| Formula | Space group | Theory | Result |
|---|---|---|---|
| RhZnF6 | #148 | PBEsol+U | ion-clamped dielectric constant 3.47; ionic dielectric constant 3.53; refraction index 1.86; birefringence Δn 0.077; reflectance R (hν < E_g) 0.091; electronic part of the polarisability (α_el) 10.7 Å³ per formula unit |
| CsReH5P3O12 | #2 | r²SCAN | RMS atomic displacement (Cs, a axis, 298 K) 0.174 Å; RMS atomic displacement (Cs, b axis, 298 K) 0.184 Å; u_rms,∥c(Cs, 298 K) 0.190 Å; RMS atomic displacement (Re, a axis, 298 K) 0.105 Å; RMS atomic displacement (Re, b axis, 298 K) 0.112 Å; u_rms,∥c(Re, 298 K) 0.092 Å |